DFT (PBEsol) predicts that an Al-on-Ga substitution (AlGa) in Sn$_6$GaBa$_2$ (Fm$\bar{3}$m) (1 out of 4) has a mean density of states in a window of roughly ±0.4 eV centred on E$_F$ of 0.546 states/eV per atom.
vdW-DF2 gives a neutral Ni vacancy (site 1 of 4) in PtNi4CuAl6 (P4mm) (24-atom cell) a mean density of states in a window of roughly ±0.4 eV centred on E$_F$ of 0.350 states/eV per atom.
r2SCAN+D3(BJ)-ATM+SOC gives Ge substituting for Ga in Sc2Pt2Ga (Immm) (1 in 6) a mean density of states in a window of roughly ±0.4 eV centred on E$_F$ of 0.605 states/eV per atom.
HSE06 hybrid DFT predicts that C substituting for N (next to 4 Ti and 2 Zr) in ZrTi2MoN2 (P2/m) (1 in 8) has a mean density of states in a window of roughly ±0.4 eV centred on E$_F$ of 0.320 states/eV per atom.
r2SCAN meta-GGA predicts that a neutral Sn-on-Bi antisite in Sr3PdSn3Bi2 (P31m) (27-atom cell) has a mean density of states in a window of roughly ±0.4 eV centred on E$_F$ of 0.437 states/eV per atom.
TM gives V substituting for Zr (site 1 of 2) in Zr2InAl (I-4m2) (1 in 18) a mean density of states in a window of roughly ±0.4 eV centred on E$_F$ of 0.627 states/eV per atom.
BEEF-vdW predicts that GaCuPt$_2$Sr (I$\bar{4}$m2) has a mean density of states in a window of roughly ±0.4 eV centred on E$_F$ of 0.412 states/eV per atom.
r2SCAN meta-GGA gives RuSrBa$_2$Sb$_2$O$_6$ (P$\bar{3}$m1) a mean density of states in a window of roughly ±0.4 eV centred on E$_F$ of 0.293 states/eV per atom.
DFT (PBEsol) gives Nb2CoAl3 (P63/mmc) a mean density of states in a window of roughly ±0.4 eV centred on E$_F$ of 0.682 states/eV per atom.
HSE06 hybrid DFT predicts that Co substituting for V in V (Im-3m) (6.25% Co) has a mean density of states in a window of roughly ±0.4 eV centred on E$_F$ of 1.065 states/eV per atom.
MS-PBEl predicts that Ir$_2$CaBa$_3$O$_9$ (P$\bar{3}$m1) has a mean density of states in a window of roughly ±0.4 eV centred on E$_F$ of 0.363 states/eV per atom, a spin polarization P close to the Fermi level of -10.61 % and a maximum local spin moment of 1.117 Bohr magnetons.
r2SCAN+SOC predicts that neutral Al on the Pt site (AlPt) (4-fold site) in Al$_4$CuPt$_3$Ca$_2$ (P$\bar{4}$m2) (30-atom supercell) has a mean density of states in a window of roughly ±0.4 eV centred on E$_F$ of 0.439 states/eV per atom.
HSE06 hybrid DFT predicts that a neutral missing Si atom (VSi) (site 6 of 7) in SnSi$_7$C$_2$ (Cm) (30-atom supercell) has a mean density of states in a window of roughly ±0.4 eV centred on E$_F$ of 0.020 states/eV per atom.
r2SCAN meta-GGA predicts that Zn$_2$Ag$_3$La (P6/mmm) has a mean density of states in a window of roughly ±0.4 eV centred on E$_F$ of 0.533 states/eV per atom.
TM predicts that a Pb-on-Al substitution (PbAl) in trititanium aluminide (I4/mmm) (1 out of 9) has a mean density of states in a window of roughly ±0.4 eV centred on E$_F$ of 1.084 states/eV per atom.
DFT (PBEsol) predicts that neutral Sn on the Ag site (SnAg) (site 6 of 7) in Sn$_3$Ag$_{12}$Au (Amm2) (32-atom supercell) has a mean density of states in a window of roughly ±0.4 eV centred on E$_F$ of 0.277 states/eV per atom.
HSE03 gives a Sb-on-Al substitution (SbAl) in beta1-AlCu$_3$ (1 out of 8) a mean density of states in a window of roughly ±0.4 eV centred on E$_F$ of 0.235 states/eV per atom.
DFT (PBEsol) gives AlCo$_6$Mo (P$\bar{6}$m2) a mean density of states in a window of roughly ±0.4 eV centred on E$_F$ of 1.237 states/eV per atom, a spin polarization P close to the Fermi level of -33.77 % and a maximum local spin moment of 1.001 Bohr magnetons.
r2SCAN meta-GGA gives neutral Zr on the Ta site (ZrTa) in Ir$_6$TaZr (P4/mmm) (32-atom supercell) a mean density of states in a window of roughly ±0.4 eV centred on E$_F$ of 0.551 states/eV per atom.
DFT (PBEsol) gives a neutral missing N atom (VN) (site 2 of 2) in In$_6$N$_2$P$_3$Sb (Pm) (24-atom supercell) a mean density of states in a window of roughly ±0.4 eV centred on E$_F$ of 0.186 states/eV per atom.
HISS predicts that In2GaBSb4 (Pmm2) has a mean density of states in a window of roughly ±0.4 eV centred on E$_F$ of 0.015 states/eV per atom.
HSE06 hybrid DFT gives a Hf-on-La substitution (HfLa) (14-fold site) in Ir$_2$La$_3$ (R$\bar{3}$) (1 out of 18) a mean density of states in a window of roughly ±0.4 eV centred on E$_F$ of 0.642 states/eV per atom.
r2SCAN+D3(BJ)-ATM+SOC gives Zn$_{11}$PdCa (P$\bar{1}$) a mean density of states in a window of roughly ±0.4 eV centred on E$_F$ of 0.310 states/eV per atom.
r2SCAN+rVV10 gives Zn substituting for Ni in MnNiN2 (I-42d) (1 in 8) a mean density of states in a window of roughly ±0.4 eV centred on E$_F$ of 0.658 states/eV per atom.